Compound & System & Method & Remark & Result \\
\hline
adlayer of tmeda on Co/Si-terminated CoSi(100) & 1.56 nm² cell, tmeda: tetramethylethylenediamine & optB88-vdW//rev-vdW-DF2 & not checked against measurements; lies above a mixture of thinner and denser layers in rev-vdW-DF2 & average chemisorption or physisorption energy per adsorbate at 1.9 per nm², negative if bound -1.64 eV \\
bare Ru(0001) & bis(2,4-dimethylpentadienyl)ruthenium adsorbed on a full inhibitor layer of acetylacetone (enol) (bound by Hacac → C5H7O2* + ½ H2; 2.5 per nm²), less one molecule per cell,, 1.57 nm² cell, gas at 10 Pa & transition-state theory on optB88-vdW//r2SCAN+rVV10 & not checked against measurements; with estimated vibrations & log₁₀ of the equilibrium fractional surface coverage of the undissociated molecule at 250 °C, reactions excluded -4.3 \\
amorphous SiO2 with 4.1 OH per nm² & C atom (in C11H24N3Zr; bonded to 3 H and N; C-N 1.44 Å; one of 2 alike) of reacted ZrCp(NMe2)3 (turned into C11H24N3Zr (with H from the slab, on O)), coverage 0.69 per nm² & HSE06 ΔSCF on r2SCAN+rVV10 geometries & not checked against measurements; one small patch, and a learned potential made the glass; the surface is metastable, as it has a lower form; other products may be lower & C 1s core-level shift relative to C bonded to 3 H and N in gas-phase ZrCp(NMe2)3 -0.56 eV \\
corundum (alumina) & Rh$_\text{i}$, N↑ − N↓ equivalent to 1 μB at q = +2 and 2 μB at q = +1 & HSE & the carrier changes its orbital on the way; from an extrapolated curve; such barriers missed their lab check, and real ones can be far lower & classical thermal barrier for electron capture from the 1D configuration-coordinate model, starting charge state +2 0.88 eV; classical hole capture barrier at charge +1 from the configuration coordinate diagram 0.90 eV \\
[Cu(C$_{3}$H$_{5}$NO$_{2}$S)(H$_{2}$O)]⁻(aq) & distorted T-shaped, singlet, ligand bound by 1 amine N and 1 thiol S; ligand, in any protonation state: L-cysteinate & ωB97M-V/SMD//B3LYP-D4 with no outer waters & - & IAO charge on Cu 0.62 e; intrinsic atomic orbital charge on the L-cysteinate ligand -1.71 e; aqua ligand charge (IAO) 0.08 e; most positive IAO partial charge among the hydrogen atoms 0.435 e \\
amorphous HfO$_{2}$ surface with an F coverage of 6.7 nm⁻² & reaction HfCl2* + F* + SiCl4(g) → HfCl3* + SiFCl3(g) at a top Hf atom (originally bonded to 5 F and 1 O), surface unit cell of 1.19 nm² & rev-vdW-DF2//r2SCAN+rVV10 & not checked against measurements; a state may be metastable; one patch of a glass that a learned potential made; the surface is metastable, as it has a lower form & reaction energy of the ligand's uptake -0.22 eV \\
P42/nmc tetragonal Hf$_{0.5}$Zr$_{0.5}$O$_{2}$, La on 6.25% of cation sites, compensating O vacancies on 1.56% of O sites & coherent with the (111) plane of the polar phase at -3% biaxial strain, in its own most stable orientation, one SQS supercell (Hf$_{15}$Zr$_{15}$La$_{2}$O$_{63}$) & r2SCAN+rVV10 & the tetragonal cell is distorted, and is tetragonal only on average & density (ρ) 7.937 g/cc; effective phonon frequency of the polar modes 111 cm-1 \\
SiCl$_{2}$I(ads) → SiClI(ads) + Cl(ads) on Si-terminated CoSi$_{2}$(111) & - & harmonic transition-state theory on rev-vdW-DF2 & this method missed its lab check on barriers & decadic logarithm of the forward rate coefficient in s⁻¹ at 200 °C 9.4; decadic logarithm of the forward rate coefficient in s⁻¹ at 300 °C 9.9; decadic logarithm of the forward rate coefficient in s⁻¹ at 400 °C 10.4; log10 k$_{b}$ (s⁻¹ per site, unit coverages) at 300 °C 10.2 \\
interstitial F in amorphous InGaZnO4 & at a site where it rests at charge -1 as a fluoride ion, with F bonded to Zn at 2.11 Å, In at 2.25 Å, In at 2.26 Å, Fermi level at the conduction band minimum, against ½F2 & HSE06 (relaxed in HSE06) & a learned potential made the glass; not checked against measurements; one site in one model & E$_{form}$, charge state -1 -2.94 eV \\
N_Ti defect at a depth of 0.6 Å in Si/Ti-terminated C54-TiSi$_{2}$(131) & a < b < c setting, N relaxes off-site & RPBE on rescaled rev-vdW-DF2 geometries & the same calculation in rev-vdW-DF2 missed its lab check on pure metals; metastable, as the impurity lies lower away from the site & E$_{subst}$ for N replacing Ti, with μ(N) = E(NH$_{3}$, gas) − (3/2)E(H$_{2}$, gas) and μ(Ti) = E(solid Ti) per atom 2.99 eV; energy of the impurity at this site relative to the same kind of site 4.6 Å deep (negative means more stable here) -1.61 eV \\
a-InGaO (In:Ga = 1:2) & O atom (bonded to 1 In and 3 Ga at 1.91 to 2.36 Å), quenched, defect-free, sample ID 1 & r²SCAN & such values missed their lab check; a learned potential made the glass & ¹⁷O quadrupolar coupling constant C_Q 4.83 MHz; asymmetry parameter η of the electric field gradient tensor 0.30 \\
Cl-covered Al(110) at a coverage of 2.2 Cl atoms/nm², starting from the clean surface & surface unit cell of 0.90 nm² & r2SCAN+rVV10 & - & mean net atomic charge (Bader) before modification, surface Al that gains 1 added Cl neighbors -0.07 e; mean QTAIM (Bader) atomic charge of surface Al in the modified surface, 1 added Cl attached 0.82 e; average initial length of the Al–Al back bonds left unbroken by the modification, for surface Al atoms that bond to 1 added Cl 2.789 Å; average length of the unbroken Al–Al back bonds after surface modification, for surface Al atoms with 1 added Cl attached 2.852 Å \\
gas-phase reaction TaCl(OH)4 → Ta(OH)4 + Cl & - & a collision-limit estimate on r2SCAN-D4//PBE0-D3(BJ) & not checked against measurements & upper bound on log10(k∞/s⁻¹) at 200 °C -31.2; upper bound on log10(k∞/s⁻¹) at 300 °C -22.6; upper bound on log10(k∞/s⁻¹) at 400 °C -16.6 \\
silicon (Si) & Hf$_\text{i}$, charge +1, spin 3/2, about Td symmetry, nucleus: Si with 4 Si at 2.32 to 2.46 Å and 1 Hf at 2.52 Å, 2.52 Å from the atom with the most spin, mean of 4 alike & HSE & the isotropic part lacks core polarization & ²⁹Si A-tensor principal component of least magnitude -5.99 MHz; median-magnitude eigenvalue of A(²⁹Si) -5.99 MHz; silicon-29 hyperfine interaction along the principal axis of strongest coupling -8.81 MHz \\
interstitial H in a non-crystalline In-Ga-Zn mixed oxide (In:Ga:Zn = 2:2:1 by moles of metal) & averaged over sites & HSE & a learned potential made the glass; not checked against measurements; in r2SCAN it would probably ionise first at some sites & lowest single-jump barrier, M–H → M′–H, charge -1 0.66 eV \\
C54 TiSi2(001) / 4 atomic planes of rock-salt TiN(001) / C54 TiSi2(001) junction & lowest layer first, 2D unit cells matched 5:12:5, largest strain 3.9%, 15° then 15° between close-packed rows of neighboring crystals, shortest axis a, longest axis c & LAK + Landauer transport & the same calculation in r2SCAN missed its lab check on sharp joins of pure metals; an idealized interface; may not be converged & specific resistance 3.85 fΩ m²; R̄ 66.9 %; ballistic Landauer conductance per unit area 0.1736 ×10¹⁵ S/m² \\